Simulation summary

Calculations on Cl on O's site next to Ga on Zr's site in monoclinic ZrO2 [P21/c] (charge -1, spin 1/2, on the O site with 3 Zr at a mean 2.09 Å, about C1 symmetry, nucleus: Zr with 7 O at 2.03 to 2.32 Å, 3.97 Å from the atom with the most spin) with DD-PBE0 on HSE06 geometries (remark: not checked against measurements; this charge is never the stable one) yield an e²qQ/h (⁹¹Zr) of -30.7 MHz.

With HSE06 hybrid DFT, we obtain for a La atom occupying a Hf lattice site neighboring a W atom occupying a Hf lattice site in HfZrO<sub>4</sub> (HZO) [Pc] (polar orthorhombic phase, Hf and Zr in alternate (001) planes, charge -1, spin 1, about C1 symmetry, nucleus: Zr with 7 O at 2.01 to 2.34 Å, 3.44 Å from the atom with the most spin) (remark: not checked against measurements) an e²qQ/h (⁹¹Zr) of 19.7 MHz and a η of 0.31.